PBEsol predicts that As₄MgNa₂Rb₂Zn₃ in Fmm2 (at 4.5 gigapascals) has a volume of 21.5 Å³/atom.
MACE-MPA-0 (machine-learned potential) gives Ta8SiGe3 in P422 a volume of 16.7 Å³/atom.